First-principles data

HSE06 gives ZrTi3B2S2 (space group P3m1) a volume of 13.8 Å3/atom.